Calculated properties

| formula | symmetry | case | theory | remark | result |
|---|---|---|---|---|---|
| BeO4Zn3 | I-42m | - | DFT (r2SCAN) | - | lattice thermal conductivity along a at 300 K by the Boltzmann equation in r2SCAN 23.68 W/(m K); lattice thermal conductivity along b at 300 K by the Boltzmann equation in r2SCAN 23.68 W/(m K); lattice thermal conductivity along c at 300 K by the Boltzmann equation in r2SCAN 21.62 W/(m K); free path beyond which half of the heat is carried at 300 K by the Boltzmann equation in r2SCAN 117.1 nm; mean lattice thermal conductivity with one isotope of each element at 300 K by the Boltzmann equation in r2SCAN 24.75 W/(m K); share of the heat-carrying phonons' scattering that is by four-phonon collisions at 300 K by the Boltzmann equation in r2SCAN 6.6 % |
| Sc2SbS | P63/mmc | - | DFT (r2SCAN) | - | volume 21.3 Å³/atom |
| Co6H | P-31m | wavelength: 633, thickness: 10 | DFT (r2SCAN) | - | yellowness b* -3; chroma C* 3; share of sunlight that a flat surface absorbs 32 %; transmittance of daylight through a film 10 nm thick 13 %; width of the hyperbolic range of photon energy 0.00 eV; contrast of the reflectance between polarisations at 633 nm 3 points |
| Ba2IrO5 | Pnma | (001) face | DFT (r2SCAN) | - | surface energy 0.47 J/m2 |
| CuO2Rb | Cmcm | - | HSE06 with independent particles, at long wavelengths | - | long-wave birefringence by independent particles on HSE06's bands 0.584; long-wave refractive index by independent particles on HSE06's bands 1.86 |
| SrCa2AlN3 | P21/c | - | DFT (r2SCAN) | - | static permittivity 18.5 |
| Bi2TeY3 | Immm | - | r2SCAN+rVV10 | - | shear modulus 38 GPa; Young's modulus 94 GPa |
| PdCu5Al2 | Pbam | (041) surface | DFT (r2SCAN) | - | surface energy 1.46 J/m2 |
| In5Rh2 | P63/mmc | - | r2SCAN, for the best-conducting or the mean polarisation | above a zero of ε1 at 0.25 eV that is too damped to count | energy of the lowest plasmon for the best-conducting or the mean polarisation 12.63 eV |
| Hf3Co2In3 | P-62m | - | DFT (r2SCAN) | - | volume 18.6 Å³/atom |
| Zr3NbC4 | R-3m | - | DFT (r2SCAN) | - | root-mean-square Fermi velocity 5.62 10⁵ m/s; plasma frequency along a 4.21 eV; plasma frequency along b 4.21 eV; plasma frequency along c 3.84 eV |
| Nb4O15Sr5 | P-3c1 | - | DFT (r2SCAN) | - | free path beyond which half of the heat is carried at 300 K by the Boltzmann equation in r2SCAN 8.6 nm; share of the heat-carrying phonons' scattering that is by four-phonon collisions at 300 K by the Boltzmann equation in r2SCAN 11.1 % |
| Li4Ni3O16Ti5 | P2/m | - | r2SCAN+U | - | volume 10.3 Å³/atom |
| CuRu4Ta3 | Pmmm | - | DFT (r2SCAN) | - | bulk modulus 260 GPa |
| C2NbTa | C2/m | (31-1) face | DFT (r2SCAN) | - | work function 3.59 eV |
| BCuSTe | Cc | - | DFT (r2SCAN) | - | density 5.53 g/cm³; energy above competing phases 181 meV/atom; cohesive energy 3.93 eV/atom |
| Ga2MgN4Sn | Pc | - | r2SCAN+rVV10 | - | volume 12.5 Å³/atom |
| Nd2SnTe | I41/amd | - | hybrid DFT (HSE06) | - | energy of formation -1.35 eV/atom |
| AsS4Y5 | Immm | - | linear response in r2SCAN | - | electron-phonon coupling λ in r2SCAN 0.56 |
| Re2Si2Th | Imma | - | DFT (r2SCAN) | - | density 12.26 g/cm³; energy above competing phases -15 meV/atom; cohesive energy 6.61 eV/atom; states at Fermi level 0.38 per eV per atom |
| rutile O2Pd | - | - | Meep, on r2SCAN | - | contrast of the mask's dense lines 93.1 %; mask's difference in best focus between two pitches 16.9 nm |
| Ca2P2Se6 | P21/c | - | r2SCAN+rVV10 | - | theoretical band gap 2.55 eV |
| Sc4Cr2O9 | P-3c1 | temperature: 300 | Boltzmann equation in r2SCAN | without scattering by spins | mean lattice thermal conductivity in r2SCAN at 300 K 13.67 W/(m K); lattice thermal conductivity in its worst direction at 300 K by the Boltzmann equation in r2SCAN 13.49 W/(m K); ratio of the best direction's lattice thermal conductivity to the worst's at 300 K by the Boltzmann equation in r2SCAN 1.04 |
| BiSc4Te3 | I4/mmm | - | DFT (r2SCAN) | - | width of the hyperbolic range of photon energy 0.00 eV; chroma C* 7; lightness L* 60; redness a* -1; yellowness b* -7; least plasma energy over polarisations 3.40 eV |
| Ba4LaO5 | I4/m | (112) face | DFT (r2SCAN) | - | surface energy 0.45 J/m2 |
| Ru2FeSi | Fm-3m | (110) surface | DFT (r2SCAN) | - | work function 4.66 eV |
| Br8Na6Sr | Fm-3m | - | DFT (r2SCAN) | - | volume 28.9 Å³/atom |
| Ba4In2O7 | P21/c | - | hybrid DFT (HSE06) | - | theoretical band gap 3.73 eV |
| Ag2BeSnS4 | I-42m | - | HSE06 with independent particles, at long wavelengths | - | long-wave birefringence by independent particles on HSE06's bands 0.051; long-wave refractive index by independent particles on HSE06's bands 2.41 |
| β-HTa2 | - | - | DFT (r2SCAN) | - | root-mean-square Fermi velocity 6.04 10⁵ m/s; plasma frequency along a 6.25 eV; plasma frequency along b 5.77 eV; plasma frequency along c 5.81 eV |
| CaGeSr | Pnma | - | hybrid DFT (HSE06) | - | theoretical least direct gap 0.87 eV; density 3.59 g/cm³; energy above competing phases -31 meV/atom |
| O7P2V | C2/c | - | r2SCAN+U | - | shear modulus 39 GPa; Young's modulus 84 GPa |